DFT results

Compound; System; Method; Remark; E_TS relative to neutral DB + HF(g) [eV]
As_2O≡Ga• centre near the interface of Al₂O₃ on Ga-terminated GaAs(001); 0.8 Å into the GaAs from interface 1, the upper cation-terminated (001) face of GaAs against Al2O3, total charge 0, reaction: among the atoms of Ga• + HF, a step that breaks As-Ga, Al-O and F-H and forms Al-F; HISS; "one path at one site in one model; a more direct path may be much lower; an end point may not be fully relaxed; not checked against measurements"; 0.11